chalcopyrite CuGaS2 (space group I-42d), (1 1 0) slab, film 11.3 angstroms in thickness by r2SCAN → ionization potential 5.5 eV
LuScSi2O7 (space group C2), neutral Lu self-interstitial, 33-site supercell by rev-vdW-DF2 → total spin magnetic moment of the cell 1 μB, largest on-site spin moment 0.209 μB